DFT results

r2SCAN+rVV10 gives the reaction Ta-O + HCl → Ta-Cl + H-O of one molecule with one Ta-O bond in a-Ta2O5 (for one representative 1.93 Å Ta–O bond, attacked Ta coordinated by 5 O, leaving O by 2 Ta, Ta–O–Ta angle 135°) (remark: this method missed its lab check on reaction energies; a learned potential made the glass; other bonds change too; the search is unsure in glasses with a metal; the molecule falls apart with no barrier; the attacked bond doesn't fully break) a free energy of reaction (each gas at 1 bar, 25 °C) of 1.82 eV, a free energy of reaction (each gas at 1 bar, 400 °C) of 2.43 eV and a free energy of reaction (each gas at 1 bar, 900 °C) of 3.21 eV.

PBEsol on r2SCAN geometries predicts that the arsenic recoil atom in aluminum arsenide (F-43m) (46.9 eV transferred to an atom coordinated to 4 Al, single event, 144 atoms per cell, 0 K, initial momentum along [-0.08 -1 -0.75], 33° off the direction to a bonded atom, As lying 4.0 Å downrange at a lateral offset of 0.6 Å) (remark: not checked against measurements) has a potential energy over the perfect crystal's (at the trajectory's highest frame) of 28.70 eV.

DFT-PBEsol gives the band of the O-C stretch of CH bonded to two C and O (mixed with the C-C stretch of CH3 bonded to C; one mode per cell) at the reacting site after the step AlMe2(OiPr) → AlMe(OiPr)* + Me* on Mo(110) with no preadsorbed species (lateral cell size 1.1 nm²) (remark: not checked against measurements; the product may have lower forms) an infrared intensity (per cell, field normal to the surface) of 13 km/mol.

HISS gives an Ag substitutional on Ga (Ag(Ga)) in zinc-blende gallium arsenide (net magnetization 1 μB (q = -1), 0 μB (q = -2)) a mass-weighted displacement ΔQ between the charge states (-1/-2) of 2.13 amu^½ Å and a largest displacement of an atom between the charge states (-1/-2) of 0.08 Å.

DFT-r2SCAN predicts that a Zn atom (bonded to 5 O; 3.72 Å from the defect) at an O vacancy (charge +2; the missing O was bonded to 4 In; nearest metals In at 2.3 Å, In at 2.7 Å, In at 2.7 Å, In at 2.8 Å and In at 3.4 Å) in amorphous In-Zn oxide (In:Zn = 5:1) (remark: not checked against measurements; a learned potential made the glass; without the cell's charged background, about 0.2 eV higher per unit of positive charge; with the core hole its sign may differ) has an initial-state Zn 1s binding-energy shift (relative to its element's mean in the defect-free film) of 0.10 eV and an initial-state Zn 1s binding-energy shift (relative to the same atom without the defect) of -0.15 eV.

DFT-HSE06 predicts that F on O's site in amorphous In-Zn oxide (In:Zn = 1:1) (at an O site originally bonded to In at 2.10 Å, In at 2.14 Å, In at 2.17 Å, In at 2.18 Å) (remark: a learned potential made the glass; not checked against measurements; one site in one model) has a Fermi level, counted upwards from the conduction band minimum, at which the ion takes two electrons and parts into a neutral O vacancy and a distant ion (charge +1) of 0.60 eV.

DFT-r2SCAN predicts that a Zn atom (bonded to 4 O; 2.10 Å from the defect) at an O vacancy with one H 3.3 Å away (charge -1; as H on metal; the missing O was bonded to 2 Ga and 1 Zn; the metals nearest to the vacant site are In at 1.5 Å, Ga at 1.8 Å, Zn at 2.1 Å, In at 3.2 Å and Ga at 3.3 Å) in non-crystalline In–Ga–Zn oxide with [In]:[Ga]:[Zn] = 1:2:1 (remark: not checked against measurements; a learned potential made the glass; metals trap two of the electrons, and in HSE06 such forms are almost never as stable as charge +1; without the cell's charged background, about 0.2 eV higher per unit of positive charge; with the core hole its sign may differ) has an initial-state Zn 1s binding-energy shift (relative to its element's mean in the defect-free film) of 0.11 eV and an initial-state Zn 1s binding-energy shift (relative to the same atom without the defect) of 0.15 eV.

DFT-r2SCAN predicts that the nonpolar orthorhombic Pbcn polymorph of HfO2 at an Ce cation fraction of 12.5% (+2% biaxial strain relative to the polar phase's (111) plane, lowest-energy orientation for this phase, one Hf28Ce4O64 SQS cell) (remark: not checked against measurements) has an energy relative to the polar Pca21 film of 10.9 meV per formula unit.